{"formula": "CsAlTe2", "sg": "I-42d", "xc": "evGW0", "calculated VBM–CBM gap [eV]": 3.83}
{"formula": "La3Y2Hf5N10", "sg": "C2/m", "xc": "PBEsol", "E_form [eV/atom]": -1.78}
{"formula": "Sm2SnSb(10-17) slab", "sg": "R-3m", "xc": "r2SCAN", "surface energy [J/m2]": 0.84}
{"formula": "PbSbF7", "sg": "P2_1", "xc": "r2SCAN", "E_form [eV/atom]": -2.56}
{"formula": "Ni16CuSn4PTeSe", "sg": "I4mm", "xc": "r2SCAN", "volumetric mass density [g/cm3]": 8.98, "cohesive energy [eV/atom]": 4.36, "density of states at the Fermi level [per eV per atom]": 0.439}
{"formula": "Nb16InPbSi6C8", "sg": "P-6m2", "xc": "r2SCAN", "magnetic moment [μB per atom]": 0.00}
{"formula": "Si(SO4)2", "sg": "Pnnm", "xc": "HSE06", "E_form [eV/atom]": -1.56}
{"formula": "Sc2GeSe(10-14) slab", "sg": "R-3m", "xc": "the study of adsorption in HSE06+D4 (starting from r²SCAN's structures)", "O* adsorption energy ΔE_ads (hybrid DFT, HSE06+D4) [eV]": -0.81}
{"formula": "AgPt2O4", "sg": "R-3m", "xc": "r²SCAN+rVV10", "magnetic moment [μB per atom]": 0.00}
{"formula": "KErS2", "sg": "R-3m", "case": "(10-14) surface", "xc": "r2SCAN", "remark": "4f levels left out", "ionization potential [eV]": 4.99}
{"formula": "LiTiWSbO8", "sg": "P-42_1m", "xc": "r2SCAN", "calculated lowest direct bandgap [eV]": 2.33}
{"formula": "Cu9O10", "sg": "P-1", "xc": "r²SCAN+U+rVV10", "volumetric mass density [g/cm3]": 6.06, "E_hull (compound itself excluded from the hull) [meV/atom]": 59, "density of states at the Fermi level [per eV per atom]": 0.12}
{"formula": "Hg2P2Se6", "sg": "C2/c", "xc": "r²SCAN+rVV10", "magnetic moment [μB per atom]": 0.00}
{"formula": "Ca3Au2O4", "sg": "C2/m", "xc": "HSE06", "calculated VBM–CBM gap [eV]": 3.49}
{"formula": "Hg2Cd3Se3S2", "sg": "C222", "xc": "r2SCAN", "r2SCAN electronic dielectric constant": 7.99}
{"formula": "Sm2MgGe2", "sg": "P4/mbm", "xc": "r2SCAN", "E_form [eV/atom]": -0.88}
{"formula": "La2Ni2S(01-15) slab", "sg": "R-3m", "xc": "r2SCAN", "surface energy [J/m2]": 0.85}
{"formula": "OsSi", "sg": "Pm-3m", "xc": "r²SCAN+rVV10", "E_form [eV/atom]": -0.36, "experiment": "OsSi (P213): formation enthalpy -65.2 kJ/mol (298 K)"}
{"formula": "Tl4Sn5S12", "sg": "P-1", "xc": "HSE06", "calculated lowest direct bandgap [eV]": 2.15, "calculated band-gap energy (incl. SOC) [eV]": 2.06, "experiment": "band gap 1.51 eV"}
{"formula": "GeSiHCl", "sg": "P3m1", "xc": "r2SCAN", "shear modulus [GPa]": 13, "modulus of elasticity in tension [GPa]": 31}
{"formula": "NdTaO4", "sg": "P2/c", "xc": "r2SCAN", "remark": "4f moments left out", "magnetic moment [μB per atom]": 0.00}
{"formula": "Sc4Zr2Nb4GeC8", "sg": "P2/m", "case": "helium interstitial", "xc": "revTPSS", "change in total cell magnetisation on addition of one helium atom [Bohr magnetons]": 0.00}
{"formula": "Y6MoO12", "sg": "R-3", "xc": "HSE06", "magnetic moment [μB per atom]": 0.00}
{"formula": "CoIr4", "sg": "I4/m", "xc": "r2SCAN", "shear modulus [GPa]": 200, "modulus of elasticity in tension [GPa]": 499}
{"formula": "Cr3O5", "sg": "Cmcm", "xc": "r²SCAN+rVV10", "E_form [eV/atom]": -2.33}
{"formula": "BaSrBiInS5", "sg": "Cmc2_1", "xc": "the study of doping limits (r²SCAN+rVV10, against HSE06's band edges)", "E_F − E_V at the p-type doping limit [eV]": 0.43, "n-type dopability limit below the conduction-band minimum (CBM) [eV]": 0.60, "larger of the n-type and p-type doping limits [eV]": 0.60}
{"formula": "CuMgTi2O6", "sg": "P-1", "xc": "r²SCAN+U", "max. atomic moment [Bohr magnetons]": 0.67, "magnetic polarization J [T]": 0.00, "ferromagnetic stabilization energy relative to the lowest competing magnetic order [meV per magnetic atom]": -5}
{"formula": "Sc2Te", "sg": "C2/m", "xc": "r²SCAN+rVV10", "remark": "the magnetic order is undecided", "magnetic moment [μB per atom]": 0.00}
{"formula": "Ni12Si(211) slab", "sg": "Im-3", "xc": "r2SCAN", "surface energy [J/m2]": 2.32}
{"formula": "MnFeNi4Rh2", "sg": "I4/mmm", "xc": "r2SCAN", "magnetic moment [μB per atom]": 1.38}
{"formula": "Nb6AlPb", "sg": "P4/nmm", "xc": "r2SCAN", "volumetric mass density [g/cm3]": 8.56, "cohesive energy [eV/atom]": 5.66, "density of states at the Fermi level [per eV per atom]": 0.856}
{"formula": "MnCo", "sg": "P4/mmm", "xc": "r2SCAN", "shear modulus [GPa]": 90, "modulus of elasticity in tension [GPa]": 221}